Calculated properties

| crystal | space group | method | result |
|---|---|---|---|
| Lu1 O8 V2 Y1 | No. 119 | r²SCAN | splitting of the top two valence bands 0.06 eV |
| Ga3 Ir2 Ni1 | No. 123 | r²SCAN | number of electrons in occupied 4p states per Ga atom 2.2; centroid of the occupied Ga 4p PDOS (EF = 0) -5.24 eV |
| Co11 Cu1 O16 | No. 10 | r²SCAN+U | electron effective mass along [010] 2.8 mₑ; me* (6° from [101̄]) 10 mₑ; me* (26° from [101]) 18 mₑ |
| HgMn5Br12 | C2/m | r²SCAN+U+rVV10 shifted to the HSE06 gap | lowest photon energy with direct absorption coefficient α_dir ≥ 1 μm⁻¹ 3.52 eV; theoretical energy difference ΔE (absorption onset minus band gap) 0.31 eV; lowest photon energy with direct absorption coefficient α_dir ≥ 10 μm⁻¹ 4.39 eV; direct optical absorption coefficient α at λ = 589 nm 0.00 per μm; ideal solar cell efficiency for a 0.5 μm thick absorber with direct absorption only 1.4 % |
| Ag2 Al1 Sc4 Zn1 | No. 166 | r²SCAN | elastic stiffness constant C11 150 GPa; elastic stiffness constant C12 62.9 GPa; elastic stiffness constant C13 43.7 GPa; elastic stiffness constant C33 168 GPa; elastic stiffness constant C44 31.6 GPa; elastic stiffness constant C14 -20.9 GPa |
| Al3 B8 Ru9 | No. 189 | r²SCAN | σ_abs/V for a small spherical nanoparticle in water at λ = 400–700 nm 9.8 μm²/μm³; σ_abs/V for a small spherical nanoparticle in water at λ = 700–1350 nm 5.0 μm²/μm³ |
| Cu2 Ge1 S4 Sr1 | No. 5 | r²SCAN | elastic stiffness constant C11 79.1 GPa; elastic stiffness constant C12 50.3 GPa; elastic stiffness constant C13 22.4 GPa; elastic stiffness constant C22 118 GPa; elastic stiffness constant C23 22.3 GPa; elastic stiffness constant C33 54.3 GPa |
| ordered Mg₀.₅Cd₀.₅S | No. 1 | r²SCAN | conduction-band density-of-states effective mass 0.23 mₑ; effective DOS Nc (T = 300 K) 2.8e+18 per cm³; energy distance from the lowest conduction band to the next 1.57 eV; mh 1.5 mₑ; hole DOS mass mdh 3.6 mₑ; effective density of states at the valence band edge at 300 K 1.7e+20 per cm³ |
| Ca3 N6 Tm2 U1 | No. 12 | r²SCAN | E_form -1.73 eV per atom |
| Cs2 La2 S3 Te1 | No. 156 | r²SCAN+rVV10 shifted to the HSE06 gap | theoretical energy difference ΔE (absorption onset minus band gap) 0.52 eV; lowest photon energy with direct absorption coefficient α_dir ≥ 10 μm⁻¹ 3.03 eV; direct optical absorption coefficient α at λ = 589 nm 0.00 per μm; ideal solar cell efficiency for a 0.5 μm thick absorber with direct absorption only 7.3 % |
| Ca4 In16 Ni3 | No. 123 | r²SCAN | lightness (L*) 87; color coordinate a* 1; color parameter b* 1; CIE 1976 a,b chroma 1 |
| Mn1 Ni2 Sc3 | No. 123 | r²SCAN | E_form -0.32 eV per atom |